Crystal; Symmetry; Case; Theory; Remark; Result
InGaZnO4; P2/m, monoclinic; Ga vacancy defect (VGa), Ga and Zn ordered in rows, charge -2, spin 1/2, about Cs symmetry, nucleus: In with 6 O at 2.09 to 2.25 Å, 4.81 Å from the atom with the most spin, mean of 2 alike; HSE06; "this charge is never the stable one; a lower, rearranged state exists; the state is in doubt"; "¹¹⁵In nuclear quadrupole coupling constant 195 MHz; asymmetry parameter of the electric-field-gradient (EFG) tensor 0.69; Voronoi spin population of the atom 0.000 electrons"
cubic In2O3; -; Cu at the In position (CuIn), charge 0, spin 1, on the In site with 6 O at a mean 2.18 Å, about S6 symmetry, nucleus: In with 6 O at 2.14 to 2.23 Å, 6.36 Å from the atom with the most spin, mean of 6 alike; HSE06; the sign means little, as η is near 1; "¹¹⁵In nuclear quadrupole coupling constant 103 MHz; asymmetry parameter of the electric-field-gradient (EFG) tensor 0.98"